Calculated properties

Crystal, Case, Functional, Remark, ΔE(upright or heaped − flat-lying) [eV]
Fe_4 cluster on TiN(111) with O at 100% of the next-layer N sites, unreacted with the surface, r2SCAN+rVV10, this method missed its lab check; an idealized termination, -0.27
cluster of 6 palladium atoms on a bare (10-10)-oriented wurtzite ZnO substrate, unreacted with the surface, r2SCAN+rVV10, this method missed its lab check, -0.26
adsorbed Sb cluster of size n = 6 on Rh(111), unreacted with the surface, r2SCAN+rVV10, "this method missed its lab check; a larger cell may hold a lower, longer shape; the program warned about an electronic state; the slab's magnetism may be an artefact", 5.33
Sb_4 cluster on the clean ZrN(100) surface, unreacted with the surface, RPBE, the same calculation in r2SCAN+rVV10 missed its lab check; the program warned about an electronic state, 0.82
Fe_3 cluster on the clean MgO(100) surface, unreacted with the surface, r2SCAN+rVV10, this method missed its lab check; its magnetic state differs between methods; the flat form isn't level, 0.19
"a 2-atom Nb cluster on hydroxylated monoclinic HfO2(-111), with 2.3 terminal OH and 2.3 bridging OH per nm²", unreacted with the surface, HSE06+D3(BJ)//r2SCAN+rVV10, "the same calculation in r2SCAN+rVV10 missed its lab check; rests on an intact structure that is metastable against reacting with the surface; the heaped form may be barely stable, or a saddle", 2.06
cluster of 3 bismuth atoms on a (0001)-oriented 4H-SiC substrate passivated with one H per uppermost Si atom, unreacted with the surface, rev-vdW-DF2, the same calculation in r2SCAN+rVV10 missed its lab check, 0.10
In_5 cluster on the clean GaAs(110) surface, unreacted with the surface, PBEsol, "the same calculation in r2SCAN+rVV10 missed its lab check; a larger cell may hold a lower, longer shape; the program warned about an electronic state; the flat form isn't level", -0.23